Computed values

hybrid DFT (HSE06) gives near-interface Zn_Al in an a-Al2O3/a-InGa3Zn2O8 stack (2.0 Å from interface 2 in a-Al2O3, coordinated by 4 O) (remark: one site in one model; involves a charge at which the stack's own anions bond to each other; not converged with the cell's size; this method missed its lab check; includes rebonding) a mass-weighted displacement ΔQ between the charge states (+1/-1) of 11.9 amu^½ Å. DFT (r2SCAN) gives the Ti–vacancy complex (Ti_{In}–V_{In}) in c-In2O3 (6-fold O-coordinated In site (mean distance 2.18 Å) and 6-fold O-coordinated In site (mean distance 2.19 Å), total magnetic moment 1 μB for q = +1 and 0 μB for q = 0) (remark: one charge is never the lowest (negative U)) a mass-weighted displacement ΔQ between the charge states (+1/0) of 3.39 amu^½ Å and a largest displacement of an atom between the charge states (+1/0) of 0.13 Å. HISS gives a native Si interstitial in Si (N↑ − N↓ equivalent to 1 μB at q = +1 and 0 μB at q = 0, higher-lying local minimum at q = 0) (remark: one charge is never the lowest (negative U)) a mass-weighted displacement ΔQ between the charge states (+1/0) of 3.65 amu^½ Å and a largest displacement of an atom between the charge states (+1/0) of 0.64 Å. HISS predicts that Al on the N site in AlN (total magnetic moment 2 μB for q = +2 and 3 μB for q = +1) has a mass-weighted displacement ΔQ between the charge states (+2/+1) of 3.89 amu^½ Å and a largest displacement of an atom between the charge states (+2/+1) of 0.48 Å. HISS predicts that Se on the Zn site in ZnSe (total magnetic moment 0 μB for q = 0 and 1 μB for q = -1) has a mass-weighted displacement ΔQ between the charge states (0/-1) of 7.87 amu^½ Å and a largest displacement of an atom between the charge states (0/-1) of 0.68 Å. hybrid DFT (HSE06) gives interstitial H near the interface of SiO2 on the polar faces of Al0.25Ga0.75N (2.4 Å into the amorphous SiO2 from interface 1, the metal face, (0001), of Al0.25Ga0.75N against SiO2, bonded to 1 O at charge +1, bonded to 1 Al + 1 Si at charge -1) (remark: one site in one model; its depth differs with its charge; this method missed its lab check; includes rebonding) a mass-weighted displacement ΔQ between the charge states (+1/-1) of 19.4 amu^½ Å. HISS predicts that Mg on Si's site next to Si on N's site in beta-Si3N4 in P63/m (on the N site with 3 Si neighbours at a mean 1.74 Å, net spin 0 μB at charge +3 and 1 μB at charge +2) (remark: it has rearranged away from the named sites) has a mass-weighted displacement ΔQ between the charge states (+3/+2) of 5.61 amu^½ Å and a largest displacement of an atom between the charge states (+3/+2) of 1.05 Å. DFT (r2SCAN) predicts that the S–H complex (S_{O}–H_{i}) in monoclinic HfO2 in P2_1/c (O site type: 3 × Hf at mean 2.08 Å, spin polarization 1 μB at q = 0 and 0 μB at q = -1) (remark: one charge is never the lowest (negative U)) has a mass-weighted displacement ΔQ between the charge states (0/-1) of 4.15 amu^½ Å and a largest displacement of an atom between the charge states (0/-1) of 0.55 Å. hybrid DFT (HSE06) gives the P–vacancy complex (P_{Ge}–V_{Ge}) in Ge (total magnetic moment 0 μB for q = -1 and 1 μB for q = -2) (remark: the spin is unsure; depends on the cell's size) a mass-weighted displacement ΔQ between the charge states (-1/-2) of 2.73 amu^½ Å and a largest displacement of an atom between the charge states (-1/-2) of 0.12 Å. hybrid DFT (HSE06) predicts that interstitial Si near the interface of Si4O5N2 on Si(001) (0.3 Å into the amorphous Si4O5N2 from interface 1, bonded to 1 N + 3 Si at charge +2, bonded to 1 O + 2 Si at charge -2) (remark: one site in one model; one charge is only metastable; includes a wider rearrangement of the stack; the defect moves or rebonds away from this site; not converged with the cell's size; this method missed its lab check; includes rebonding) has a mass-weighted displacement ΔQ between the charge states (+2/0) of 24.5 amu^½ Å. DD-r2SCAN gives a N dopant on an O site in ordered Hf0.5Zr0.5O2 in Pc (O site, CN = 2 Hf + 2 Zr, ⟨d⟩ = 2.19 Å, M = 0 μB (q = +5) and 1 μB (q = +4), metastable geometry for q = +5) (remark: it has rearranged away from the named sites; one charge is never the lowest (negative U); an unsure charge correction; a lower structure may be missing) a mass-weighted displacement ΔQ between the charge states (+5/+4) of 2.97 amu^½ Å and a largest displacement of an atom between the charge states (+5/+4) of 0.19 Å. DFT (r2SCAN) gives Bi on Y's site in cubic Y2O3 in Ia-3 (on the Y site with 6 O neighbours at a mean 2.28 Å, net spin 1 μB at charge -1 and 0 μB at charge -2, in a metastable form at charge -2) (remark: one charge is never the lowest (negative U)) a mass-weighted displacement ΔQ between the charge states (-1/-2) of 6.53 amu^½ Å and a largest displacement of an atom between the charge states (-1/-2) of 0.42 Å. hybrid DFT (HSE06) predicts that a Zn dopant on a Cu site in Cu2O in Pn-3m (total magnetic moment 0 μB for q = +1 and 1 μB for q = 0) has a mass-weighted displacement ΔQ between the charge states (+1/0) of 6.25 amu^½ Å and a largest displacement of an atom between the charge states (+1/0) of 0.55 Å. hybrid DFT (HSE06) predicts that a N dopant on an O site in rutile SnO2 (total magnetic moment 1 μB for q = 0 and 0 μB for q = -1) has a mass-weighted displacement ΔQ between the charge states (0/-1) of 2.40 amu^½ Å and a largest displacement of an atom between the charge states (0/-1) of 0.12 Å. HISS gives a C dopant on an O site in m-ZrO2 (at the O site with 4 Zr neighbors (average distance 2.21 Å), spin moment 1 μB in the +1 charge state and 0 μB in the 0 charge state, with the +1 charge state in a metastable structure) (remark: one charge is never the lowest (negative U)) a mass-weighted displacement ΔQ between the charge states (+1/0) of 2.53 amu^½ Å and a largest displacement of an atom between the charge states (+1/0) of 0.26 Å. HISS predicts that C on O's site in MgO in Fm-3m (net spin 3 μB at charge +1 and 2 μB at charge 0) has a mass-weighted displacement ΔQ between the charge states (+1/0) of 1.44 amu^½ Å and a largest displacement of an atom between the charge states (+1/0) of 0.09 Å. hybrid DFT (HSE06) gives the P–C complex (P_{C}–C_{i}) in 4H-SiC in P6_3mc (C(h) site, total magnetization 1 μ_B (q = 0) and 0 μ_B (q = -1)) a mass-weighted displacement ΔQ between the charge states (0/-1) of 0.95 amu^½ Å and a largest displacement of an atom between the charge states (0/-1) of 0.10 Å. DD-r2SCAN gives a Mn dopant on a Ti site in tetragonal SrTiO3 in I4/mcm (total magnetic moment 4 μB for q = -1 and 5 μB for q = -2) (remark: depends on the cell's size; may include a distortion of the host itself) a mass-weighted displacement ΔQ between the charge states (-1/-2) of 2.84 amu^½ Å and a largest displacement of an atom between the charge states (-1/-2) of 0.23 Å. DD-r2SCAN gives a Nb substitutional in cubic diamond (C) (total magnetic moment 0 μB for q = +1 and 1 μB for q = 0) a mass-weighted displacement ΔQ between the charge states (+1/0) of 5.15 amu^½ Å and a largest displacement of an atom between the charge states (+1/0) of 0.50 Å. hybrid DFT (HSE06) predicts that interstitial H near the interface of orthorhombic HfO2(100) on amorphous SiO2 (0.9 Å into the amorphous SiO2 from interface 1, bonded to 1 O at charge +1, bonded to 1 Si at charge -1) (remark: one site in one model; a metastable level; the H stays a proton, with its electrons on the stack's own atoms; this method missed its lab check; includes rebonding) has a mass-weighted displacement ΔQ between the charge states (0/-1) of 10.1 amu^½ Å. hybrid DFT (HSE06) gives an O vacancy near the interface of orthorhombic Hf0.5Zr0.5O2(100) on amorphous Al2O3 (depth 3.3 Å into o-Hf0.5Zr0.5O2 measured from interface 1, 1 Hf + 2 Zr coordination) (remark: one site in one model; this method missed its lab check; includes rebonding) a mass-weighted displacement ΔQ between the charge states (0/-2) of 10.1 amu^½ Å. hybrid DFT (HSE06) predicts that H interstitial near the Si(111) interface with Si3N4 (bonded to 1 Si (charge +1) or 1 Si (charge -1), 2.4 Å into Si from interface 2) (remark: one site in one model; one charge is only metastable; this method missed its lab check; includes rebonding) has a mass-weighted displacement ΔQ between the charge states (+1/-1) of 6.4 amu^½ Å. hybrid DFT (HSE06) gives the Ga–vacancy complex (Ga_{Zn}–V_{O}) in ZnO (total magnetic moment 1 μB for q = +2 and 0 μB for q = +1) (remark: one charge is never the lowest (negative U); the pair isn't bound at some charges) a mass-weighted displacement ΔQ between the charge states (+2/+1) of 5.75 amu^½ Å and a largest displacement of an atom between the charge states (+2/+1) of 0.40 Å. HISS gives N on O's site in cubic Sc2O3 in Ia-3 (net spin 1 μB at charge 0 and 0 μB at charge -1) a mass-weighted displacement ΔQ between the charge states (0/-1) of 1.69 amu^½ Å and a largest displacement of an atom between the charge states (0/-1) of 0.12 Å. hybrid DFT (HSE06) gives interstitial H near the interface of HfO2 on In-terminated InAs(001) (7.1 Å into the InAs from interface 2, the lower cation-terminated (001) face of InAs against HfO2, bonded to 1 As at charge +1, bonded to 1 In at charge -1) (remark: one site in one model; one charge is only metastable; its depth differs with its charge; this method missed its lab check; includes rebonding) a mass-weighted displacement ΔQ between the charge states (+1/-1) of 12.7 amu^½ Å. DD-r2SCAN predicts that Ru on Ti's site in rutile TiO2 in P42/mnm (net spin 3 μB at charge +1 and 2 μB at charge 0, in a metastable form at charge +1) (remark: depends on the cell's size) has a mass-weighted displacement ΔQ between the charge states (+1/0) of 1.79 amu^½ Å and a largest displacement of an atom between the charge states (+1/0) of 0.08 Å. DD-r2SCAN gives the As–vacancy complex (As_{Ga}–V_{Ga}) in GaAs (total magnetic moment 1 μB for q = 0 and 0 μB for q = -1) a mass-weighted displacement ΔQ between the charge states (0/-1) of 2.96 amu^½ Å and a largest displacement of an atom between the charge states (0/-1) of 0.20 Å. hybrid DFT (HSE06) gives O interstitial defect in the vicinity of the orthorhombic Hf0.5Zr0.5O2(100)/a-SiO2 interface (0.4 Å into the orthorhombic Hf0.5Zr0.5O2 from interface 2, bonded to 1 Hf + 1 Si + 1 Zr at charge +2, bonded to 1 Hf + 1 Si + 1 Zr at charge -2) (remark: one site in one model; the defect moves or rebonds away from this site; this method missed its lab check; includes rebonding) a mass-weighted displacement ΔQ between the charge states (0/-2) of 16.0 amu^½ Å. hybrid DFT (HSE06) gives interstitial Ni in alpha-Al2O3 in R-3c (net spin 0 μB at charge 0 and 1 μB at charge -1) (remark: one charge is never the lowest (negative U)) a mass-weighted displacement ΔQ between the charge states (0/-1) of 3.27 amu^½ Å and a largest displacement of an atom between the charge states (0/-1) of 0.50 Å. hybrid DFT (HSE06) predicts that a vacancy of O in alpha-quartz GeO2 in P3121 (net spin 1 μB at charge +1 and 0 μB at charge 0, in a metastable form at charge +1) (remark: one charge is never the lowest (negative U)) has a mass-weighted displacement ΔQ between the charge states (+1/0) of 4.39 amu^½ Å and a largest displacement of an atom between the charge states (+1/0) of 0.32 Å. DFT (r2SCAN) gives a P vacancy in GaP (total magnetic moment 1 μB for q = -2 and 0 μB for q = -3) (remark: one charge is never the lowest (negative U); the same atoms are lower as another defect) a mass-weighted displacement ΔQ between the charge states (-2/-3) of 4.59 amu^½ Å and a largest displacement of an atom between the charge states (-2/-3) of 0.27 Å. DFT (r2SCAN) predicts that the Zr–vacancy complex (Zr_{Si}–V_{Si}) in quartz (SiO2) in P3_221 (total magnetic moment 1 μB for q = +1 and 0 μB for q = 0) has a mass-weighted displacement ΔQ between the charge states (+1/0) of 4.06 amu^½ Å and a largest displacement of an atom between the charge states (+1/0) of 0.26 Å.